First-principles data

| crystal | space group | method | result | measured |
|---|---|---|---|---|
| orthorhombic yttrium tantalum osmium boride (YTa3Os2B4) | Pmmm, #47 | PBE | crystal density 13.58 g cm⁻³; decomposition energy ΔE_d (compound minus competing phases) 95 meV per atom; cohesion energy 7.60 eV atom⁻¹; DOS at E_F 0.42 per eV per atom | - |
| RbMnCl3 | Pm-3m | r²SCAN+U | crystal density 3.14 g cm⁻³; decomposition energy ΔE_d (compound minus competing phases) -10 meV per atom | RbMnCl3 (hexagonal, hexagonal BaTiO3 type, P63/mmc): density = 3.107 g/cm³ (X-ray density) |
| tetragonal titanium nickel beryllium silicide (Ti4Ni4Be2Si5) | I4/mmm, #139 | r2SCAN | crystal density 5.26 g cm⁻³; decomposition energy ΔE_d (compound minus competing phases) 18 meV per atom; cohesion energy 5.25 eV atom⁻¹; DOS at E_F 0.55 per eV per atom | - |
| cubic CsBiF6 (cesium hexafluorobismuthate) | Fm-3m, #225 | r²SCAN+rVV10 | crystal density 3.13 g cm⁻³; decomposition energy ΔE_d (compound minus competing phases) 77 meV per atom; cohesion energy 3.46 eV atom⁻¹ | - |
| tetragonal TaBr4F | I4/m, #87 | r²SCAN+rVV10 | crystal density 5.12 g cm⁻³; cohesion energy 4.03 eV atom⁻¹ | - |
| rhombohedral sodium gold fluoride (NaAuF6) | R-3, #148 | r2SCAN | crystal density 4.86 g cm⁻³; decomposition energy ΔE_d (compound minus competing phases) -182 meV per atom; cohesion energy 2.85 eV atom⁻¹ | - |
| K2Ga3 | I4/mmm | r2SCAN | crystal density 3.49 g cm⁻³; decomposition energy ΔE_d (compound minus competing phases) -22 meV per atom; cohesion energy 2.27 eV atom⁻¹ | - |
| monoclinic NaOH·4H2O | Pm, #6 | r²SCAN+rVV10 | crystal density 1.56 g cm⁻³; decomposition energy ΔE_d (compound minus competing phases) 35 meV per atom; cohesion energy 3.56 eV atom⁻¹ | - |